* Cu₂VO₅ (Pnnm): HSE06 (remark: the magnetic order is undecided) highest magnetic moment on any atom 0.76 μ_B, μ0M 0.00 T
* MgCoS₂ (P2₁/c): r²SCAN+rVV10 highest magnetic moment on any atom 2.25 μ_B, μ0M 0.00 T, energetic preference for ferromagnetism over the lowest-lying alternative ordering -120 meV per magnetic atom
* TiVN₂ (R3̄m): r²SCAN highest magnetic moment on any atom 1.40 μ_B, μ0M 0.00 T, modulus of the electron spin polarization P(EF) 0.00 %, energetic preference for ferromagnetism over the lowest-lying alternative ordering -197 meV per magnetic atom
* MnV₄O₅ (Cmcm): r²SCAN+U highest magnetic moment on any atom 4.17 μ_B, μ0M 0.00 T, energetic preference for ferromagnetism over the lowest-lying alternative ordering -292 meV per magnetic atom
* Fe₄Al₂O₉ (P3̄c1): HSE06 highest magnetic moment on any atom 3.94 μ_B, μ0M 0.00 T, energetic preference for ferromagnetism over the lowest-lying alternative ordering -187 meV per magnetic atom
* NbCo₃P₂ (Amm2): r²SCAN+rVV10 highest magnetic moment on any atom 1.58 μ_B, μ0M 0.39 T, modulus of the electron spin polarization P(EF) 95 %, energetic preference for ferromagnetism over the lowest-lying alternative ordering 19 meV per magnetic atom
* MnAs₂O₄ (P4₂/mbc): HSEsol highest magnetic moment on any atom 4.14 μ_B, μ0M 0.00 T, energetic preference for ferromagnetism over the lowest-lying alternative ordering -71 meV per magnetic atom
* La₂Tc₃O₉ (C2/c): HSE06 highest magnetic moment on any atom 1.61 μ_B, μ0M 0.00 T, energetic preference for ferromagnetism over the lowest-lying alternative ordering -290 meV per magnetic atom